DFT results

| Compound | Space group | Case | Functional | Remark | Result |
|---|---|---|---|---|---|
| tetragonal Cd4ZnTe5 | I-4m2 | - | TASK | - | mean electron mass 0.13 m_e |
| monoclinic Li2InAlSe2S2 | C2 | - | DD-PBE0 | - | calculated band gap 3.98 eV |
| trigonal Pt4Se7S | P3m1 | - | rev-vdW-DF2 | - | density of states within about 0.4 eV of the Fermi level 0.261 states/eV per atom; energy of mixing from PtS2 and PtSe2 in the P-3m1 structure 4.228 meV/atom |
| tetragonal Nb2In | I4/mmm | - | DFT (r2SCAN) | without LO-TO splitting | top optical phonon 196 cm-1 |
| In5GaP4Sb2 | C222 | -0.5% uniaxial strain along [010] | DFT (r2SCAN) | - | lowest optical phonon at the zone centre (negative if imaginary) 46.65 cm⁻¹ |
| tetragonal La2Rh4CuNiB2 | I4/mmm | - | DFT (r2SCAN) | - | lowest optical phonon at the zone centre (negative if imaginary) -28.60 cm⁻¹ |
| cubic PdO2 | Pa-3 | - | DFT (r2SCAN) | - | volume 11.1 Å³/atom |
| orthorhombic Mg4SnS3Se2 | Imm2 | - | DFT (PBEsol) | - | volume 20.0 Å³/atom |
| MoCr7 | I4/mmm | -1% biaxial strain in the (001) plane | SCAN+rVV10 | - | density of states within about 0.2 eV of the Fermi level 0.602 states/eV per atom; energy relative to the unstrained cell 4.498 meV/atom; mean in-plane stress, positive in tension -6.221 GPa |
| RuAl5 | P-62m | - | hybrid DFT (HSE06) | - | bulk modulus 133 GPa |
| rhombohedral Ge5SSe3Te | R3m | - | DFT-LDA | doubtful: it relaxed to a cell whose proportions differ from the given one's by over 8% | volume 22.2 Å³/atom |
| TiSnS4 | P3m1 | -3% biaxial strain in the (0001) plane | PET-OMat-S+D3(BJ) (machine-learned potential) | - | lowest optical phonon at the zone centre (negative if imaginary) 20.90 cm⁻¹ |
| Hg2ZnCd3Se6 | P1 | - | PET-OMat-S (machine-learned potential) | - | transverse speed of sound in a polycrystal 1.641 km/s; elastic Debye temperature 178.4 K |
| tetragonal Rh3P2 | P-4m2 | - | MACE-MPA-0 (machine-learned potential) | - | volume 14.5 Å³/atom |
| monoclinic CsKCd2AsP | C2/m | - | DFT (PBEsol) | - | shear modulus (Hill average) 18.96 GPa; Young's modulus (Hill average) 46.95 GPa; highest zone-centre vibration of the computed cell 285.2 cm⁻¹; energy of mixing from CsKCd2P2 and CsKCd2As2 in the P-3m1 structure 1.484 meV/atom; Poisson's ratio (Hill average) 0.238; longitudinal speed of sound in a polycrystal 3.474 km/s |
| trigonal Nb2Ta4Mo3 | P-3m1 | - | DFT (PBEsol) | - | energy of formation -0.10 eV/atom |